Computed values

Crystal	Case	Method	Length of the newly formed Cl-Si bond in the product [Å]
SiO₂(101) (α-cristobalite) with 4.9 F nm⁻²	ligand transfer F* + BF2Cl → Cl* + BF3, which hands Cl to a top Si atom (originally bonded to 3 O and 1 F), lateral cell area of 1.63 nm²	r²SCAN+rVV10	2.01